Calculated properties

With optB88-vdW//r2SCAN+rVV10, we obtain for the reaction HfCpCl3 → Hf(C5H5)Cl2* + Cl* (HfCpCl3 = trichloro(cyclopentadienyl)hafnium) at a full inhibitor layer of acetylacetone (enol) (bound by Hacac → C5H7O2* + ½ H2; 2.5 per nm²) on bare Ru(0001) (1.57 nm² cell) (remark: not checked against measurements; the inhibitors move aside, over an unknown barrier) a reaction energy (from the separated reactants to the adsorbed products) of -0.38 eV. With RPBE//rev-vdW-DF2, we obtain for the dissociation of adsorbed AlF2 into adsorbed AlF and F on Mo(110) (remark: this method puts whole depositions too far uphill) a reaction energy (each species adsorbed separately) of 0.23 eV.